Simulation summary

Se<sub>As</sub> (site 2 of 4) in In<sub>6</sub>NPAs<sub>4</sub> (Pm, no. 6) (1 out of 8) was studied in rMS-RPBEl (remark: doubtful: it includes the strain energy of another functional's geometry), where its substitution energy equals -0.32 eV.
Within N12, SrTeO<sub>4</sub> (C2/c, no. 15) is found to have an elastic Debye temperature of 378.9 K.
Within r2SCAN meta-GGA, Ti<sub>6</sub>WIr<sub>5</sub> (Cmmm, no. 65) is found to have a density of states within about 0.4 eV of the Fermi level of 0.808 states/eV per atom.
Within HSE06 hybrid DFT, Al<sub>2</sub>O<sub>3</sub> (Cmc2<sub>1</sub>, no. 36) is found to have a calculated smallest direct gap of 6.071 eV. Experiment gives Al2O3 (α (corundum), R-3c) a band gap of 9.0 eV (approximate value).